According to optB86b-vdW, CsNaTlBi in R3m has a computed widest gap near the Fermi level of 0.504 eV and a computed gap between filled and empty levels of 0.504 eV.